## Ru2IrCo [P3m1], gold substitutional on ruthenium (Au_Ru) (site 2 of 6), doped with 16.7% gold
GGA-PBE results
density of electronic states g(E) within roughly 0.4 eV on either side of the Fermi level: 1.112 states/eV per atom
spin polarization near EF: -1.68 %
total magnetic moment per cell: 4.745 Bohr magnetons
maximum atom-resolved spin moment: 1.794 Bohr magnetons

## Tl3Al3P3SbAs2 [P31m]
GGA-PBEsol results
unit-cell parameter a: 7.230 Å
unit-cell parameter c: 6.837 Å

## Na2O (sodium oxide) [Fm-3m], (111)-oriented surface, 12.8-Å-thick slab
GGA-PBE results
E_vac − E_VBM: 2.75 eV

## In3GaAl2As2Sb4 [Cm]
GGA-PBE results
mass density: 4.953 g cm⁻³
mean distance to the closest neighbouring atom: 2.637 Å
unit-cell parameter a: 16.46 Å
b: 4.434 Å
unit-cell parameter c: 10.54 Å
conventional unit-cell parameter β: 105.7 degrees

## Sc2Hf5ZrN2 [Amm2]
GGA-PBEsol results
average distance from Hf to its 2 nearest neighbors: 2.205 Å

## Sn3S2Se4 [Cm]
PBE+D3(BJ) results
average volume per atom: 24.6 A^3/atom

## Sc3AlN4 [C2/m], (010) surface, 4.6 Å film
HSEsol results
electron affinity χ: 2.77 eV

## RbO3Cl [R3m], strontium substitutional on rubidium (Sr_Rb), doped with 25% strontium
GGA-PBEsol results
total magnetic moment per cell: 1 Bohr magnetons
maximum atom-resolved spin moment: 0.077 Bohr magnetons

## HfZr5CN5 [Cm]
r²SCAN results
density of electronic states g(E) within roughly 0.4 eV on either side of the Fermi level: 0.288 states/eV per atom
E_mix (ref. Hf6CN5 and Zr6CN5, both C2/m): -3.847 meV atom⁻¹

## Pb2LaNbO6 [Pmm2]
GGA-PBEsol results
unit-cell parameter a: 3.958 Å
b: 7.954 Å
unit-cell parameter c: 5.468 Å
mass density: 7.160 g cm⁻³
mean distance to the closest neighbouring atom: 2.077 Å
average nearest-neighbor distance for oxygen atoms: 2.030 Å

## La2CoNi [R3m], (11-20) surface, 6.0 Å film
GGA-PBEsol results
calculated energy gap: 0.00 eV

## In4Ga6ScAlN12 [Cm]
LDA results
remark: doubtful
harmonic mean of the directional hole effective masses: 0.332 m_e

## NiSnBr6 [R3]
GGA-PBEsol results
remark: doubtful: it includes the strain energy of another functional's geometry
formation energy: -0.74 eV/atom

## InAlPAs [P3m1]
PET-OMat-S (machine-learned potential) results
average volume per atom: 24.9 A^3/atom

## Na2CdSiO4 [C222_1]
HSE06@PBE results
calculated largest energy gap near the Fermi level: 4.094 eV
calculated occupied-unoccupied gap: 4.094 eV

## FeCoNi [I4mm]
PET-OMat-S (machine-learned potential) results
formation energy: -0.01 eV/atom